DFT results

In the lab, BeO (P63mc) shows an electron affinity of 1.5 eV. With r2SCAN+rVV10, we obtain for the (110) face of BeO (beryllium oxide) (Pm-3n, #223) an electron affinity Eea calculated with a semilocal XC functional of 1.86 eV and a semilocal ionisation potential IP = E_vac − EV of 7.51 eV.

With HSE06, we obtain for Te2SeO7 (Pmn21, #31) a calculated bandgap of 4.54 eV.